Simulation summary

## Σ35 (513)[11-2] symmetric tilt grain boundary in fcc Cu, T = 0 K, tension along the boundary normal with fixed in-plane cell, 40-site bicrystal 4.4 Å wide at its narrowest, 12 Å boundary separation, cutoff 450 eV, ε referenced to the clean bicrystal's length
DFT (r2SCAN) results
interatomic distance of the Cu-Cu pair the load elongates most, at 0% strain: 2.72 Å
maximum void radius (center to nearest nucleus) at 0% strain: 1.8 Å